Simulation summary

Li2LaAlO4 (space group No. 121) by HSE12 → calculated widest gap near the Fermi level 7.103 eV, calculated gap between filled and empty levels 7.103 eV
Pt3PdNi7 (space group P1) by r2SCAN → lattice constant a 4.478 Å, lattice constant b 5.782 Å, lattice constant c 5.849 Å
IrCo7 (space group R-3m) by r2SCAN → formation energy 0.03 eV/atom
Sc4Mo4B3C3 (space group No. 2) by r2SCAN → mean distance from B to its 2 nearest neighbours 2.116 Å
ThCd2 (space group No. 191), (11-20) slab, film thickness 5.0 Å by HISS (remark: doubtful) → density of states within about 0.2 eV of the Fermi level 0.889 states/eV per atom
La3Pd5Si (space group No. 12), Pt on the Pd site (12-fold site), 1/20 substitution by rVV10 (remark: doubtful: it includes the strain energy of another functional's geometry) → substitution energy -0.48 eV
Zn6SeTe5 (space group No. 6), neutral Zn monovacancy (site 1 of 6), vs. pure elements, 24 atoms/cell by r2SCAN → formation energy 2.71 eV
Hf4NbC2N3 (space group No. 8) by r²SCAN+D3(BJ) → volume 11.7 Å³/atom
Ti4HfGe3 (space group I4/mcm) by PET-OMat-S (machine-learned potential) → formation energy -0.59 eV/atom
NpFe4Al8 (space group No. 139), Si on the Al site (14-fold site), 6.25% Si doping by LDA → density of states within about 0.4 eV of the Fermi level 1.229 states/eV per atom, spin polarisation near the Fermi level 10.69 %, net spin moment of the cell 12.25 μB, largest spin moment on one atom 3.283 μB
Mg2TeCl2 (space group R-3m) by HSE06+D3(BJ) → formation energy -1.58 eV/atom
ordered Ge0.9375Si0.0625 (space group No. 42), neutral Ge monovacancy (site 2 of 5), in the germanium-rich limit, using a cell of 32 atoms by PBEsol (remark: doubtful) → formation energy 2.26 eV